Calculated properties

[revPBE] Pb2ZrTiO6 (PZT 50/50) in Pmm2, orthorhombic, biaxially strained by +2.25% in the (010) plane: calculated band gap = 2.4 eV